We ran DFT-PBEsol on YLuGe2 in Pmma, No. 51 ((1+1) SL) and found that its bulk modulus is 90 GPa.

We ran Stillinger-Weber (force field) on Cd2ZnHgS4 in Pc, No. 7 ((2+2) SL) and found that its bulk modulus is 66 GPa.

We ran DFT (r2SCAN) on TiRhCu2Ni2 in P-4m2 (2 + 2 superlattice) and found that its bulk modulus is 207 GPa.

When Zn2Cd2SeTe3 in R3m (2 + 2 superlattice) is calculated with Stillinger-Weber (force field), the bulk modulus is 51 GPa.

When CoPdSi2 in P21, No. 4 is calculated with PET-OMat-S (machine-learned potential), the bulk modulus is 183 GPa.

We ran SevenNet-0 (machine-learned potential) on Ni3HgAlGa in Pmmm, No. 47 ((1+1) SL) and found that its bulk modulus is 121 GPa.

When Ru2NiPt8Au in Pmm2, No. 25 ((1+1) SL) is calculated with PET-OMat-S (machine-learned potential), the bulk modulus is 228 GPa.

We ran MACE-MPA-0 (machine-learned potential) on Ti2CdAu in Pmm2 (3 + 3 superlattice) and found that its bulk modulus is 114 GPa.

We ran SevenNet-l3i5 (machine-learned potential) on Sr2SiGeO6 in P4/mmm, No. 123 ((1+1) SL) and found that its bulk modulus is 182 GPa.

When YGaGe2 in P4/mmm, No. 123 is calculated with DFT-PBEsol, the bulk modulus is 81 GPa.

When PtAuAg2 in P-3m1 (3 + 3 superlattice) is calculated with EAM (force field), the bulk modulus is 160 GPa.

When ScNbCN in P-3m1, No. 164 ((4+4) SL) is calculated with PET-OMat-S (machine-learned potential), the bulk modulus is 228 GPa.

When U2AsPS2 in P4/nmm (1 + 1 superlattice) is calculated with PET-OMat-S (machine-learned potential), the bulk modulus is 93 GPa.

When Hf4Co2NiPt in P-1 (2 + 2 superlattice) is calculated with MACE-MPA-0 (machine-learned potential), the bulk modulus is 147 GPa.

We ran MACE-MPA-0 (machine-learned potential) on BaSrCaMg in Pm, No. 6 ((2+2) SL) and found that its bulk modulus is 15 GPa.

When ordered Ba0.5Sr0.5Pb2 in P21/m, No. 11 ((2+2) SL) is calculated with DFT (r2SCAN), the bulk modulus is 33 GPa.